Simulation summary

Task: estimate the DFT (LDA) result for HgScAu in P63/mmc (remark: doubtful: it includes the strain energy of another functional's geometry).
Answer: total-energy difference E − E_P-62m -33.46 meV/atom

Q: What does hybrid DFT (HSE06) give for Ca2In in No. 36 (remark: doubtful: it includes the strain energy of another functional's geometry)?
A: The total-energy difference E − E_P-62m is 111.7 meV/atom.

Task: estimate the DFT (LDA) result for HfRuGe in No. 46 (remark: doubtful: it includes the strain energy of another functional's geometry).
Answer: total-energy difference E − E_P-62m -15.49 meV/atom

Q: What does PBEsol+D3(BJ) give for BaSb in No. 194 (remark: doubtful: it includes the strain energy of another functional's geometry)?
A: The total-energy difference E − E_P-62m is 345.1 meV/atom.

Task: estimate the HSEsol result for half-Heusler ScAuSn in F-43m (remark: doubtful: it includes the strain energy of another functional's geometry).
Answer: total-energy difference E − E_P-62m -184.1 meV/atom

Q: What does hybrid DFT (HSE06) give for HgCu5 in No. 123 (remark: doubtful: it includes the strain energy of another functional's geometry)?
A: The total-energy difference E − E_P-62m is 8.31 meV/atom.

Q: What does PET-OMat-S (machine-learned potential) give for KS in Fm-3m?
A: The total-energy difference E − E_P-62m is 588.0 meV/atom.

Q: What does DFT (LDA) give for ZrIrSi in No. 62 (remark: doubtful: it includes the strain energy of another functional's geometry)?
A: The total-energy difference E − E_P-62m is -39.30 meV/atom.

Task: estimate the r2SCAN+SOC result for ZrRuSi in No. 62 (remark: doubtful: it includes the strain energy of another functional's geometry).
Answer: total-energy difference E − E_P-62m 10.16 meV/atom

Task: estimate the DFT (LDA) result for cubic TiO (remark: doubtful: it includes the strain energy of another functional's geometry).
Answer: total-energy difference E − E_P-62m 245.4 meV/atom